Relaxed structures from a DFT study of these cases:
- an O vacancy with added H near the interface of orthorhombic Hf0.5Zr0.5O2(100) on amorphous SiO2
- an O vacancy near the interface of orthorhombic Hf0.5Zr0.5O2(100) on amorphous SiO2

They can include metastable forms and reference structures, such as a clean host or a free molecule. Learned potentials proposed many of the starting structures, and made any amorphous part.

A periodic cell (HHf25O173Si37Zr25, charge +1, net moment 2 μB), relaxed in r2SCAN:
261
Lattice="11.3069 0 0 0.0483 11.343 0 0 0 25.8547" pbc="T T T"
O 9.667 7.92 0.003
O 11.186 10.205 0.037
O 6.726 0.98 0.174
O 2.85 5.945 0.156
O 4.927 7.592 0.22
O 9.299 1.787 0.274
O 0.322 6.705 0.318
O 7.247 8.768 0.252
O 4.859 4.026 0.415
O 2.439 10.861 0.378
Zr 2.421 1.766 0.946
Zr 9.112 4.03 0.929
Hf 1.076 4.898 0.948
Hf 3.539 9.237 1.069
Zr 11.282 8.533 1.182
Zr 4.632 5.771 1.269
Zr 6.833 10.612 1.291
Hf 10.463 0.53 1.44
Hf 5.907 2.688 1.361
Hf 8.219 7.316 1.387
O 8.801 10.652 1.748
O 4.25 1.498 1.784
O 10.915 3.59 1.824
O 6.587 6.106 1.845
O 1.845 8.374 1.894
O 7.694 3.225 2.425
O 2.031 3.322 2.446
O 5.315 10.006 2.425
O 0.939 0.996 2.472
O 9.906 7.836 2.549
O 8.9 5.516 2.56
O 4.157 7.838 2.647
O 3.219 5.505 2.657
O 11.028 10.152 2.716
O 6.486 0.936 2.765
O 0.71 6.031 2.925
O 5.295 3.919 3.018
O 7.482 8.597 2.961
O 9.788 1.526 3.122
O 3.003 10.633 3.054
Zr 4.594 0.422 3.628
Zr 0.271 2.747 3.621
Zr 7.066 5.008 3.621
Zr 2.42 7.258 3.612
Zr 9.264 9.602 3.725
Hf 7.959 1.709 4.032
Hf 3.427 3.986 3.998
Hf 10.314 6.204 3.991
Hf 5.64 8.514 3.954
Hf 1.248 10.795 4.008
O 3.5 1.895 4.476
O 10.345 4.138 4.514
O 5.832 6.449 4.451
O 1.232 8.708 4.521
O 8.093 10.999 4.546
O 9.578 7.991 5.035
O 0.51 1.19 5.069
O 7.302 3.448 5.056
O 2.768 5.728 5.11
O 5.061 10.254 5.054
O 1.681 3.467 5.22
O 8.482 5.701 5.17
O 3.927 8.008 5.241
O 6.196 1.194 5.368
O 10.717 10.289 5.362
O 4.67 4.146 5.718
O 0.188 6.439 5.707
O 6.962 8.719 5.671
O 2.466 10.999 5.75
O 9.182 1.894 5.798
Zr 4.603 6.263 6.24
Zr 2.314 1.716 6.305
Zr 9.117 3.956 6.275
Zr 0.061 8.54 6.31
Zr 6.859 10.785 6.305
Hf 8.132 7.28 6.509
Hf 5.838 2.785 6.648
Hf 1.393 5.054 6.614
Hf 3.642 9.603 6.61
Hf 10.372 0.515 6.713
O 6.455 6.028 7.044
O 1.925 8.484 7.147
O 4.151 1.614 7.214
O 10.972 3.903 7.163
O 8.667 10.77 7.214
O 9.866 7.856 7.614
O 0.837 1.065 7.675
O 7.615 3.318 7.714
O 3.184 5.572 7.675
O 5.378 10.153 7.703
O 8.826 5.55 7.798
O 4.333 7.883 7.806
O 2.028 3.335 7.897
O 6.513 1.059 8.036
O 10.977 10.174 8.052
O 7.477 8.217 8.241
O 0.791 6.183 8.313
O 5.29 3.865 8.439
O 3.052 10.675 8.448
O 9.738 1.749 8.521
Zr 2.563 7.37 8.841
Zr 0.193 2.833 8.904
Zr 6.989 5.141 8.871
Zr 8.922 9.578 8.942
Zr 4.74 0.519 9.06
Hf 10.248 6.338 9.094
Hf 5.736 8.664 9.222
Hf 7.822 1.861 9.329
Hf 3.47 4.011 9.26
Hf 1.212 10.683 9.288
O 5.733 6.518 9.651
O 1.307 8.647 9.738
O 3.551 1.971 9.885
O 10.261 4.184 9.879
O 0.522 1.168 10.213
O 2.782 5.773 10.235
O 9.807 8.083 10.187
O 8.628 0.081 10.273
O 7.43 3.61 10.449
O 8.446 5.97 10.357
O 3.98 8.136 10.46
O 5.171 10.339 10.462
O 1.653 3.471 10.566
O 7.407 9.076 10.598
O 6.182 1.38 10.667
O 0.061 6.358 10.918
O 11.175 10.216 11
O 4.683 4.277 11.066
O 2.551 11.033 11.103
Zr 4.54 6.4 11.421
Hf 10.257 0.538 11.531
Zr 2.349 1.627 11.512
Zr 9.076 4.376 11.587
Hf 8.367 7.633 11.641
Zr 0.311 8.31 11.616
Hf 1.37 5.167 11.766
Zr 6.871 10.839 11.807
O 9.039 2.234 12.019
O 6.494 6.672 12.081
Hf 5.829 3.069 12.225
Hf 3.646 9.622 12.171
O 2.096 8.383 12.278
O 10.967 3.997 12.478
O 0.503 1.465 12.727
H 8.411 1.984 12.721
O 4.011 1.568 12.762
O 3.04 5.937 12.792
O 9.848 8.447 12.801
O 8.895 5.982 12.982
O 4.68 7.944 13.136
O 7.272 8.814 13.146
O 9.459 10.976 13.104
O 7.361 4.124 13.221
O 5.213 10.636 13.196
O 6.473 1.387 13.331
O 1.967 3.478 13.265
Si 0.384 2.914 13.425
Si 6.228 7.63 13.428
O 0.735 6.246 13.459
Si 5.026 0.78 13.829
O 4.64 3.834 13.755
Si 9.949 9.649 13.913
O 2.778 10.274 13.935
Si 7.849 5.426 14.137
Si 2.173 6.456 14.153
O 0.253 9.532 14.164
Si 3.188 3.866 14.434
O 6.719 6.554 14.561
Si 1.781 9.387 14.817
O 11.079 2.853 14.864
O 2.298 7.841 14.924
O 2.683 5.243 15.128
O 9.037 9.51 15.22
O 4.77 0.982 15.418
O 2.86 2.671 15.487
O 8.65 5.119 15.502
O 0.15 0.43 15.947
Si 10.955 1.928 16.181
Si 4.068 2.101 16.399
O 1.644 9.767 16.398
O 9.383 1.855 16.52
O 9.65 7.373 16.52
O 4.989 3.427 16.652
Si 9.201 8.916 16.718
Si 9.389 5.806 16.791
O 10.748 4.996 17.106
Si 0.467 10.625 17.077
O 0.491 2.65 17.349
O 7.432 3.251 17.427
O 10.421 9.758 17.377
O 7.792 9.048 17.533
O 3.616 1.563 17.862
Si 8.625 2.293 17.878
Si 5.98 3.747 17.89
Si 11.056 3.818 18.189
O 8.578 5.673 18.161
O 6.047 5.305 18.345
O 0.832 -0.001 18.465
O 8.052 0.982 18.61
O 9.697 3.127 18.779
Si 7.074 8.912 19.009
O 5.524 2.801 19.116
Si 7.352 5.883 19.165
O 5.445 8.98 19.189
Si 4.203 1.9 19.359
O 0.695 4.306 19.366
O 7.401 7.436 19.562
O 1.248 6.887 19.686
Si 8.43 0.142 19.94
O 7.71 10.069 19.935
Si 0.3 10.948 19.933
O 0.517 9.366 20.03
O 10.05 11.265 19.997
O 4.634 0.531 20.077
O 3.265 2.685 20.436
Si 1.171 5.431 20.392
O 3.039 8.719 20.409
O 7.511 5.028 20.518
Si 1.5 8.23 20.564
Si 4.644 8.753 20.607
O 2.643 5.13 20.958
O 0.959 0.407 21.127
O 8.03 1.023 21.209
O 5.085 4.364 21.27
O 5.131 7.406 21.364
Si 3.564 3.925 21.474
Si 4.662 0.146 21.66
O 0.168 5.499 21.663
O 5.047 9.922 21.654
Si 6.586 4.608 21.779
O 1.008 7.938 22.087
O 3.248 0.395 22.345
Si 7.233 1.655 22.429
O 7.196 3.259 22.393
Si 1.675 0.616 22.549
O 5.747 1.029 22.466
Si 0.421 6.605 22.826
O 6.498 5.786 22.887
Si 5.431 7.007 22.907
O 1.382 2.092 23.149
O 3.351 3.664 23.063
O 4.065 6.636 23.67
O 10.369 6.72 23.683
O 6.12 8.231 23.736
O 1.228 10.877 23.666
O 8.058 1.297 23.782
O 1.587 6.192 23.848
Si 2.494 2.8 24.136
Si 2.798 6.898 24.672
O 3.3 1.673 24.955
O 2.629 8.425 25.182
Si 7.916 1.811 25.282
Si 10.174 6.373 25.267
Si 5.858 8.634 25.258
Si 1.135 11.04 25.256
O 1.86 3.518 25.498
O 10.678 4.723 25.516
O 7.428 3.316 25.64
O 5.19 10.053 25.667
O 0.586 1.161 25.792
O 8.63 5.82 25.808

A periodic cell (HHf25O173Si37Zr25, charge -1), relaxed in r2SCAN:
261
Lattice="11.3069 0 0 0.0483 11.343 0 0 0 25.8547" pbc="T T T"
O 9.684 7.983 -0.001
O 11.188 10.257 0.019
O 6.727 1.061 0.149
O 2.873 6.001 0.156
O 4.938 7.644 0.227
O 7.26 8.833 0.246
O 9.305 1.877 0.277
O 0.347 6.777 0.302
O 4.874 4.114 0.388
O 2.443 10.915 0.366
Zr 9.111 4.118 0.945
Zr 2.411 1.836 0.957
Hf 1.092 4.974 0.96
Hf 3.554 9.303 1.079
Zr 11.298 8.599 1.187
Zr 4.639 5.832 1.302
Zr 6.832 10.689 1.274
Hf 10.462 0.602 1.432
Hf 5.901 2.775 1.354
Hf 8.228 7.391 1.395
O 8.798 10.73 1.724
O 4.246 1.588 1.767
O 10.916 3.677 1.815
O 6.594 6.189 1.844
O 1.864 8.432 1.873
O 0.94 1.077 2.448
O 7.682 3.312 2.416
O 2.02 3.401 2.438
O 5.317 10.069 2.398
O 8.895 5.602 2.569
O 9.913 7.917 2.551
O 6.476 1.012 2.73
O 3.189 5.571 2.656
O 4.158 7.898 2.657
O 11.038 10.227 2.675
O 0.695 6.114 2.917
O 5.278 4.031 2.988
O 7.484 8.666 2.953
O 3.014 10.708 3.005
O 9.783 1.613 3.088
Zr 4.596 0.509 3.627
Zr 0.257 2.845 3.618
Zr 2.425 7.314 3.634
Zr 7.059 5.112 3.651
Zr 9.274 9.682 3.722
Hf 7.943 1.811 4.013
Hf 3.419 4.074 4.03
Hf 10.307 6.294 4.017
Hf 5.651 8.579 3.962
Hf 1.266 10.87 3.98
O 3.492 1.988 4.446
O 10.328 4.235 4.496
O 5.817 6.52 4.46
O 1.246 8.782 4.486
O 8.096 11.094 4.508
O 0.506 1.269 5.012
O 7.282 3.552 5.044
O 5.066 10.33 5.021
O 2.748 5.806 5.132
O 9.567 8.08 5.05
O 1.667 3.549 5.233
O 8.467 5.824 5.208
O 6.174 1.291 5.312
O 3.943 8.076 5.258
O 10.722 10.354 5.255
O 9.172 2.014 5.715
O 4.679 4.25 5.712
O 0.187 6.506 5.705
O 6.958 8.796 5.659
O 2.486 11.08 5.697
Zr 2.292 1.81 6.319
Zr 9.11 4.085 6.295
Zr 4.571 6.346 6.302
Zr 0.081 8.609 6.282
Zr 6.85 10.883 6.282
Hf 10.369 0.615 6.572
Hf 8.122 7.422 6.604
Hf 3.657 9.683 6.616
Hf 5.845 2.88 6.659
Hf 1.356 5.109 6.704
O 6.434 6.216 7.116
O 1.936 8.577 7.121
O 4.136 1.733 7.177
O 10.926 3.978 7.173
O 8.674 10.817 7.158
O 0.813 1.102 7.577
O 9.886 7.969 7.639
O 7.623 3.433 7.698
O 3.152 5.654 7.705
O 5.414 10.223 7.66
O 8.787 5.693 7.844
O 11.034 10.21 7.821
O 6.524 1.138 7.936
O 4.282 7.978 7.859
O 1.986 3.389 7.956
O 9.726 1.709 8.301
O 0.756 6.32 8.318
O 7.521 8.572 8.31
O 5.248 3.929 8.434
O 3.079 10.827 8.363
Zr 6.958 5.214 8.942
Zr 2.51 7.443 8.893
Zr 9.234 9.765 8.9
Zr 4.756 0.641 8.979
Zr 11.311 2.83 9.029
Hf 1.23 10.837 9.134
Hf 10.214 6.471 9.205
Hf 7.922 1.917 9.284
Hf 5.718 8.707 9.296
Hf 3.4 4.027 9.364
O 1.214 8.794 9.645
O 5.71 6.618 9.676
O 10.435 4.499 9.831
O 8.307 0.02 10.008
O 3.569 1.977 10
O 0.719 1.219 10.095
O 9.616 8.199 10.245
O 2.738 5.836 10.259
O 5.147 10.459 10.269
O 7.408 3.605 10.42
O 8.408 5.975 10.395
O 10.715 10.456 10.365
O 3.895 8.211 10.544
O 6.209 1.436 10.624
O 1.667 3.558 10.701
O 7.071 8.985 10.894
O 0.052 6.641 11.018
O 4.726 4.331 11.051
O 2.277 10.84 11.119
Zr 9.148 4.134 11.441
Zr 2.199 1.576 11.525
Zr 4.475 6.417 11.459
Zr 0.157 8.756 11.457
Hf 9.958 0.544 11.67
Zr 6.754 10.956 11.701
Hf 1.236 5.311 11.846
Hf 8.285 7.551 11.839
Hf 5.927 3.069 12.157
O 6.399 6.471 12.162
H 8.959 2.298 12.258
O 1.839 8.29 12.321
Hf 3.375 9.543 12.317
O 10.917 4.038 12.525
O 0.285 1.526 12.592
O 8.473 11.162 12.599
O 3.017 5.845 12.843
O 9.917 8.255 12.886
O 10.97 10.428 12.946
O 3.478 0.98 12.989
O 8.801 5.872 13.025
O 5.195 10.407 13.119
O 6.097 1.29 13.164
O 4.613 7.814 13.182
O 1.901 3.286 13.32
O 7.305 3.946 13.309
Si 0.291 2.897 13.423
O 7.301 8.425 13.466
O 4.516 3.423 13.59
Si 6.125 7.367 13.558
Si 4.807 0.522 13.804
O 0.805 5.891 13.783
Si 10.341 9.366 14.012
Si 7.799 5.264 14.153
O 2.736 9.909 14.197
Si 2.282 6.156 14.329
Si 3.159 3.531 14.413
O 6.519 6.204 14.65
O 0.311 8.807 14.823
O 11.037 2.704 14.878
O 9.207 9.651 15.139
O 2.898 4.922 15.192
O 2.53 7.477 15.203
Si 1.888 8.971 15.179
O 4.771 0.689 15.435
O 2.863 2.378 15.521
O 8.656 5.029 15.513
O 0.376 0.308 15.976
Si 11.073 1.78 16.195
Si 4.113 1.847 16.387
O 9.535 7.384 16.459
O 9.524 1.579 16.612
O 5.068 3.169 16.559
Si 9.226 8.973 16.624
Si 9.408 5.795 16.727
O 1.802 9.568 16.712
O 10.803 5.023 17.043
Si 0.562 10.511 17.146
O 0.555 2.644 17.315
O 7.513 3.091 17.338
O 7.799 9.165 17.432
O 10.459 9.711 17.403
Si 6.053 3.596 17.765
O 3.692 1.406 17.899
Si 8.713 2.178 17.867
Si 11.092 3.826 18.111
O 8.658 5.601 18.136
O 6.11 5.173 18.164
O 0.818 0.008 18.503
O 8.088 0.945 18.689
O 9.75 3.105 18.713
Si 7.088 8.927 18.898
Si 7.352 5.825 19.02
O 5.58 2.762 19.069
O 5.473 9.075 19.187
O 0.682 4.348 19.323
O 7.317 7.396 19.317
Si 4.274 1.858 19.36
O 1.304 6.915 19.689
O 7.804 9.962 19.915
Si 8.454 0.068 19.989
Si 0.326 10.962 19.974
O 0.568 9.385 20.07
O 10.078 11.257 20.115
O 4.736 0.542 20.152
O 3.309 2.663 20.405
O 7.483 5.07 20.437
Si 1.175 5.447 20.366
O 3.097 8.75 20.427
Si 1.562 8.249 20.577
Si 4.706 8.803 20.614
O 2.637 5.102 20.927
O 1.008 0.451 21.132
O 5.086 4.379 21.213
O 7.972 0.887 21.27
Si 3.577 3.914 21.44
O 5.202 7.445 21.351
Si 4.702 0.166 21.732
Si 6.591 4.624 21.705
O 0.186 5.536 21.65
O 5.093 9.941 21.708
O 1.075 7.951 22.098
O 7.223 3.26 22.272
O 3.27 0.409 22.374
Si 7.24 1.665 22.443
Si 1.7 0.658 22.562
O 5.747 1.065 22.574
O 6.511 5.775 22.844
Si 0.459 6.626 22.828
Si 5.468 7.02 22.897
O 3.384 3.677 23.037
O 1.405 2.141 23.143
O 4.09 6.67 23.648
O 10.404 6.772 23.676
O 6.168 8.222 23.749
O 1.226 10.924 23.665
O 8.103 1.395 23.787
O 1.623 6.204 23.848
Si 2.513 2.853 24.138
Si 2.828 6.942 24.667
O 3.308 1.726 24.959
O 2.66 8.473 25.153
Si 7.926 1.9 25.288
Si 10.192 6.44 25.268
Si 5.873 8.674 25.257
Si 1.137 11.094 25.256
O 1.871 3.583 25.488
O 10.687 4.795 25.518
O 7.434 3.404 25.632
O 5.203 10.102 25.631
O 0.587 1.22 25.773
O 8.639 5.894 25.803

A periodic cell (HHf25O173Si37Zr25, net moment 1 μB), relaxed in r2SCAN:
261
Lattice="11.3069 0 0 0.0483 11.343 0 0 0 25.8547" pbc="T T T"
O 9.681 7.985 0.002
O 11.184 10.264 0.032
O 6.728 1.059 0.163
O 2.871 6.002 0.158
O 4.938 7.646 0.222
O 7.258 8.834 0.246
O 9.304 1.876 0.287
O 0.339 6.775 0.314
O 4.871 4.106 0.397
O 2.442 10.914 0.375
Zr 9.111 4.114 0.943
Zr 2.417 1.835 0.955
Hf 1.09 4.97 0.951
Hf 3.55 9.291 1.058
Zr 11.29 8.599 1.188
Zr 4.639 5.831 1.292
Zr 6.83 10.683 1.277
Hf 10.462 0.603 1.438
Hf 5.904 2.77 1.357
Hf 8.225 7.391 1.393
O 8.796 10.732 1.739
O 4.248 1.584 1.779
O 10.916 3.676 1.823
O 6.593 6.188 1.847
O 1.857 8.438 1.879
O 7.685 3.308 2.422
O 2.025 3.4 2.444
O 5.311 10.075 2.404
O 0.936 1.078 2.464
O 8.894 5.6 2.575
O 9.907 7.917 2.555
O 6.48 1.01 2.748
O 3.195 5.577 2.655
O 4.157 7.904 2.652
O 11.034 10.226 2.691
O 0.697 6.116 2.928
O 5.282 4.025 2.997
O 7.48 8.674 2.955
O 3.006 10.714 3.033
O 9.785 1.61 3.109
Zr 4.592 0.5 3.624
Zr 0.26 2.842 3.62
Zr 7.059 5.106 3.644
Zr 2.419 7.324 3.621
Zr 9.27 9.684 3.724
Hf 7.947 1.803 4.018
Hf 3.421 4.075 4.016
Hf 10.305 6.291 4.012
Hf 5.646 8.581 3.955
Hf 1.253 10.873 3.99
O 3.498 1.984 4.462
O 10.329 4.229 4.507
O 5.821 6.524 4.459
O 1.235 8.786 4.497
O 8.095 11.088 4.53
O 0.503 1.274 5.042
O 7.29 3.543 5.044
O 5.064 10.327 5.034
O 2.753 5.809 5.122
O 9.57 8.079 5.053
O 1.677 3.55 5.234
O 8.469 5.815 5.213
O 6.182 1.278 5.341
O 3.939 8.079 5.255
O 10.708 10.373 5.288
O 4.681 4.25 5.708
O 0.186 6.512 5.711
O 6.967 8.8 5.662
O 2.474 11.076 5.721
O 9.168 2.001 5.758
Zr 2.302 1.798 6.298
Zr 9.111 4.07 6.296
Zr 4.579 6.347 6.284
Zr 0.07 8.615 6.287
Zr 6.857 10.866 6.285
Hf 10.366 0.623 6.626
Hf 5.838 2.876 6.645
Hf 8.126 7.408 6.591
Hf 3.651 9.674 6.614
Hf 1.371 5.133 6.663
O 6.433 6.215 7.104
O 1.93 8.553 7.124
O 4.134 1.721 7.191
O 10.956 3.981 7.161
O 8.67 10.847 7.209
O 0.826 1.118 7.618
O 9.886 7.94 7.645
O 7.605 3.423 7.681
O 3.158 5.652 7.697
O 5.405 10.23 7.675
O 8.783 5.667 7.845
O 1.999 3.394 7.949
O 4.287 7.979 7.856
O 11.021 10.21 7.852
O 6.518 1.145 7.986
O 0.756 6.271 8.339
O 7.51 8.562 8.296
O 9.757 1.801 8.422
O 5.237 3.933 8.419
O 3.063 10.811 8.383
Zr 6.95 5.21 8.928
Zr 2.515 7.429 8.886
Zr 9.202 9.709 8.912
Zr 4.731 0.626 8.989
Zr 0.167 2.914 8.972
Hf 10.213 6.368 9.208
Hf 1.213 10.835 9.155
Hf 7.894 1.924 9.274
Hf 5.704 8.713 9.29
Hf 3.438 4.041 9.358
O 1.242 8.784 9.65
O 5.702 6.626 9.679
O 10.339 4.359 9.85
O 8.371 0.03 10.017
O 3.531 1.97 9.998
O 0.57 1.212 10.144
O 9.636 8.119 10.226
O 2.74 5.818 10.264
O 5.147 10.458 10.3
O 7.359 3.642 10.362
O 8.349 5.982 10.408
O 10.729 10.336 10.385
O 3.898 8.213 10.533
O 6.216 1.435 10.644
O 1.62 3.536 10.653
O 7.143 9.046 10.845
O 4.724 4.326 11.043
O 0.075 6.577 11.008
H 9.303 2.231 11.066
O 2.26 10.869 11.117
Zr 2.178 1.57 11.533
Zr 4.464 6.422 11.454
Zr 0.18 8.652 11.452
Hf 10.059 0.412 11.639
Zr 8.982 4.295 11.63
Zr 6.78 10.988 11.721
Hf 8.268 7.59 11.809
Hf 1.232 5.256 11.864
Hf 5.966 3.077 12.135
O 6.393 6.497 12.17
O 1.871 8.279 12.314
Hf 3.392 9.558 12.311
O 0.261 1.516 12.623
O 10.849 3.997 12.552
O 8.498 11.324 12.615
O 3.011 5.837 12.837
O 9.902 8.251 12.87
O 3.475 1.007 12.98
O 10.978 10.394 12.956
O 8.776 5.947 13.072
O 5.198 10.443 13.114
O 6.102 1.321 13.174
O 4.599 7.847 13.161
O 1.891 3.298 13.294
O 7.373 3.994 13.321
Si 0.281 2.892 13.45
O 7.272 8.499 13.417
Si 6.114 7.423 13.546
O 4.535 3.447 13.574
Si 4.806 0.554 13.806
O 0.8 5.88 13.778
Si 10.349 9.328 14.023
Si 7.78 5.331 14.216
O 2.73 9.916 14.177
Si 2.28 6.155 14.325
Si 3.174 3.54 14.395
O 6.506 6.282 14.665
O 0.327 8.765 14.806
O 11.041 2.701 14.906
O 9.217 9.622 15.142
O 2.895 4.921 15.181
O 2.551 7.478 15.183
Si 1.899 8.967 15.169
O 4.769 0.707 15.432
O 2.867 2.385 15.494
O 8.637 5.068 15.555
O 0.39 0.304 15.984
Si 11.076 1.768 16.223
Si 4.109 1.867 16.387
O 9.56 7.387 16.493
O 9.525 1.561 16.627
O 5.064 3.189 16.554
Si 9.239 8.975 16.647
O 1.815 9.561 16.696
Si 9.422 5.804 16.775
O 10.806 5.005 17.051
Si 0.586 10.508 17.155
O 0.557 2.63 17.34
O 7.512 3.092 17.323
O 7.812 9.17 17.445
O 10.48 9.716 17.403
Si 6.056 3.605 17.764
O 3.682 1.425 17.892
Si 8.7 2.173 17.871
Si 11.089 3.813 18.131
O 6.13 5.181 18.163
O 8.681 5.604 18.182
O 0.911 11.33 18.513
O 8.052 0.954 18.694
O 9.74 3.096 18.719
Si 7.09 8.932 18.91
Si 7.358 5.829 19.043
O 5.576 2.771 19.063
O 5.472 9.074 19.184
O 0.676 4.338 19.341
O 7.322 7.402 19.327
Si 4.268 1.867 19.358
O 1.284 6.911 19.692
O 7.8 9.971 19.926
Si 8.451 0.077 19.986
Si 0.326 10.959 19.976
O 4.73 0.548 20.144
O 0.547 9.379 20.091
O 10.079 11.275 20.057
O 3.303 2.671 20.402
Si 1.167 5.445 20.375
O 3.087 8.743 20.412
O 7.479 5.071 20.456
Si 1.553 8.244 20.58
Si 4.695 8.8 20.607
O 2.633 5.109 20.935
O 0.987 0.449 21.145
O 5.083 4.375 21.218
O 8.001 0.895 21.28
O 5.194 7.444 21.346
Si 3.572 3.917 21.441
Si 4.696 0.166 21.723
Si 6.584 4.62 21.72
O 0.179 5.53 21.66
O 5.073 9.939 21.701
O 1.085 7.941 22.107
O 7.217 3.257 22.288
O 3.266 0.422 22.368
Si 7.244 1.66 22.445
Si 1.695 0.657 22.566
O 5.753 1.052 22.564
Si 0.454 6.622 22.832
O 6.498 5.774 22.856
Si 5.46 7.022 22.893
O 3.38 3.676 23.038
O 1.399 2.137 23.154
O 4.081 6.678 23.646
O 10.4 6.774 23.682
O 6.163 8.226 23.743
O 1.232 10.922 23.674
O 8.098 1.386 23.796
O 1.61 6.194 23.861
Si 2.512 2.851 24.137
Si 2.821 6.939 24.663
O 3.309 1.727 24.965
O 2.651 8.469 25.158
Si 5.874 8.675 25.25
Si 7.925 1.896 25.292
Si 10.189 6.44 25.269
Si 1.137 11.096 25.262
O 1.872 3.581 25.492
O 10.685 4.792 25.52
O 7.433 3.4 25.639
O 5.202 10.101 25.633
O 0.588 1.222 25.786
O 8.639 5.893 25.81
